Computed values

Task: estimate the rSCAN result for MgPt6Zn (space group Fm-3m, no. 225) (remark: doubtful).
Answer: density of states N(E) averaged over approximately EF ± 0.2 eV 0.891 states/eV per atom

Task: estimate the HISS result for MgRh5 (space group R32, no. 155).
Answer: density of states N(E) averaged over approximately EF ± 0.2 eV 0.837 states/eV per atom

Q: What does revTPSS give for SnSi3 (space group P-3m1) (on the lattice of GeSi3)?
A: The density of states N(E) averaged over approximately EF ± 0.2 eV is 0.138 states/eV per atom.

Q: What does r2SCAN meta-GGA give for Ti2PtAl3 (space group Cmmm, no. 65)?
A: The density of states N(E) averaged over approximately EF ± 0.2 eV is 0.602 states/eV per atom.